When a neutral vacancy on the niobium sublattice (v_Nb) in NbO4V (P-6m2) (24-atom cell, from the pure elements) is calculated with r2SCAN+D3(BJ) (remark: doubtful: it includes the strain energy of another functional's geometry), the formation energy E_f is 6.19 eV.
When a neutral vacancy on the silicon sublattice (V_Si) in Ge11Si (Pm) (48-atom cell, Si-rich) is calculated with DFT (PBEsol) (remark: doubtful), the formation energy E_f is 2.27 eV.
When a neutral vacancy on the calcium sublattice (V_Ca) (10-fold site) in AgCa5 (C2/m) (36-atom cell, Ag-rich) is calculated with DFT (LDA) (remark: doubtful: it includes the strain energy of another functional's geometry), the formation energy E_f is 1.25 eV.
We ran DFT (PBEsol) on a neutral vacancy on the silver sublattice (V_Ag) in AgCo4Ta (F-43m) (24-atom cell, from the pure elements) and found that its formation energy E_f is 1.86 eV.
We ran rVV10 on a neutral vacancy on the iodine sublattice (V_I) (next to 1 Zr) in CuI6Zr (C2) (32-atom cell, from the pure elements) and found that its formation energy E_f is 1.02 eV.
When a neutral vacancy on the silicon sublattice (V_Si) (site 2 of 4) in Ge3Si4 (I-4m2) (28-atom cell, Ge-rich) is calculated with DFT (LDA) (remark: doubtful: it includes the strain energy of another functional's geometry), the formation energy E_f is 3.44 eV.
When a neutral tin-on-zinc antisite defect (Sn_Zn) in BaSb2SnZn (Cc) (30-atom cell, from the pure elements) is calculated with hybrid DFT (HSE06) (remark: doubtful: it includes the strain energy of another functional's geometry), the formation energy E_f is 1.15 eV.
We ran DFT (PBEsol) on a neutral vacancy on the silicon sublattice (V_Si) (site 5 of 5) in ordered Si0.5Ge0.5 (Imm2) (32-atom cell, Ge-rich) and found that its formation energy E_f is 2.72 eV.
When a neutral vacancy on the nitrogen sublattice (V_N) in N6Nb5Zr (R32) (48-atom cell, from the pure elements) is calculated with hybrid DFT (HSE06) (remark: doubtful: it includes the strain energy of another functional's geometry), the formation energy E_f is 2.98 eV.
We ran BEEF-vdW on neutral interstitial silicon (Si_i) in Re7Si6U4 (Im-3m) (34-atom cell, from the pure elements) (remark: doubtful: it includes the strain energy of another functional's geometry) and found that its formation energy E_f is 3.26 eV.
When a neutral vacancy on the tellurium sublattice (V_Te) (site 1 of 4) in Cd2MgSeTe2 (P3m1) (36-atom cell, from the pure elements) is calculated with DFT (r2SCAN), the formation energy E_f is 3.47 eV.
When a neutral argon interstitial defect (Ar_i) in As3CsMg2Zn2 (P-4m2) (32-atom cell, from the pure elements) is calculated with hybrid DFT (HSE06) (remark: doubtful: it includes the strain energy of another functional's geometry), the formation energy E_f is 2.59 eV.
When a neutral palladium-on-vanadium antisite defect (Pd_V) in Au2Pd5V (I4/mmm) (32-atom cell, from the pure elements) is calculated with r2SCAN+D3(BJ) (remark: doubtful: it includes the strain energy of another functional's geometry), the formation energy E_f is 0.67 eV.
When a neutral vacancy on the aluminum sublattice (V_Al) (site 1 of 5) in ordered In0.125Al0.875P0.125As0.875 (Cm) (32-atom cell, from the pure elements) is calculated with DFT (PBEsol), the formation energy E_f is 3.84 eV.
When a neutral bismuth-on-sulfur antisite defect (Bi_S) in a sheet of Bi2S2Se (35-atom cell, from the pure elements) is calculated with hybrid DFT (HSE06) (remark: doubtful: it includes the strain energy of another functional's geometry), the formation energy E_f is 1.65 eV.
We ran hybrid DFT (HSE06) on neutral interstitial carbon (C_i) in C2OSc8 (C2/m) (33-atom cell, from the pure elements) (remark: doubtful: it includes the strain energy of another functional's geometry) and found that its formation energy E_f is -2.45 eV.
We ran DFT (r2SCAN) on a neutral vacancy on the manganese sublattice (v_Mn) (next to 1 Mn, 7 Ru and 6 V) in Mn3Ru3V2 (R3m) (32-atom cell, from the pure elements) (remark: doubtful) and found that its formation energy E_f is 1.71 eV.
When a neutral vacancy on the silver sublattice (V_Ag) in AgCo2Cu (I4/mmm) (36-atom cell, from the pure elements) is calculated with DFT (PBEsol), the formation energy E_f is 1.04 eV.
We ran SCAN+rVV10 on a neutral vacancy on the aluminum sublattice (V_Al) (12-fold site) in Al2Fe (Fd-3m) (24-atom cell, Al-rich) (remark: doubtful: it includes the strain energy of another functional's geometry) and found that its formation energy E_f is 2.53 eV.
We ran MACE-MPA-0 (machine-learned potential) on neutral interstitial oxygen (O_i) in Ba2NbO6Ti (P4/mmm) (30-atom cell, from the pure elements) and found that its formation energy E_f is -0.62 eV.
We ran r2SCAN+rVV10 on a neutral vacancy on the selenium sublattice (V_Se) (site 1 of 5) in S5Se5Sn3Zr2 (P3m1) (45-atom cell, from the pure elements) and found that its formation energy E_f is 1.59 eV.
We ran optB88-vdW on a neutral vacancy on the zinc sublattice (V_Zn) (next to 4 Te) in ordered Hg0.5Zn0.5S0.25Te0.75 (Cm) (32-atom cell, from the pure elements) (remark: doubtful: it includes the strain energy of another functional's geometry) and found that its formation energy E_f is 1.46 eV.
When a neutral B vacancy in ScIrCoB2 (I-4m2) (25-atom cell, from the pure elements) is calculated with hybrid DFT (HSE06) (remark: doubtful: it includes the strain energy of another functional's geometry), the formation energy E_f is 2.68 eV.
We ran DFT (r2SCAN) on a neutral vacancy on the tin sublattice (V_Sn) (next to 3 Si and 1 Sn) in Si5Sn2 (C2/m) (42-atom cell, Sn-rich) (remark: doubtful) and found that its formation energy E_f is 3.13 eV.
We ran DFT (PBEsol) on a neutral oxygen interstitial defect (O_i) in GeHf (Fm-3m) (32-atom cell, Ge-rich) and found that its formation energy E_f is -1.51 eV.
When a neutral molybdenum-on-iron antisite defect (Mo_Fe) in Fe4MgMo (F-43m) (24-atom cell, from the pure elements) is calculated with r2SCAN+rVV10 (remark: doubtful: it includes the strain energy of another functional's geometry), the formation energy E_f is 0.39 eV.
When a neutral vacancy on the nitrogen sublattice (V_N) (site 4 of 4) in C2N4NbTi5 (P3m1) (48-atom cell, from the pure elements) is calculated with DFT (PBEsol), the formation energy E_f is 2.84 eV.
We ran DFT (LDA) on a neutral vacancy on the germanium sublattice (V_Ge) (site 8 of 8) in ordered Sn0.4375Si0.0625Ge0.5 (Cm) (48-atom cell, from the pure elements) (remark: doubtful: it includes the strain energy of another functional's geometry) and found that its formation energy E_f is 1.00 eV.
When a neutral vacancy on the silicon sublattice (V_Si) (site 2 of 6) in ordered Sn0.4Si0.6 (Cm) (30-atom cell, Si-rich) is calculated with r2SCAN+SOC (remark: doubtful: it includes the strain energy of another functional's geometry), the formation energy E_f is 1.48 eV.
When a neutral aluminum-on-tin antisite defect (Al_Sn) (4-fold site) in Al2BaSn2 (P4/nmm) (30-atom cell, from the pure elements) is calculated with hybrid DFT (HSE06) (remark: doubtful: it includes the strain energy of another functional's geometry), the formation energy E_f is 0.38 eV.
We ran DFT (r2SCAN) on a neutral ruthenium-on-germanium antisite defect (Ru_Ge) in Ge2LaNiRu (I-4m2) (25-atom cell, from the pure elements) and found that its formation energy E_f is 1.87 eV.
We ran DFT (PBEsol) on a neutral vacancy on the palladium sublattice (V_Pd) (site 1 of 6) in AuPd15Sn4 (P4/mmm) (40-atom cell, from the pure elements) and found that its formation energy E_f is 1.34 eV.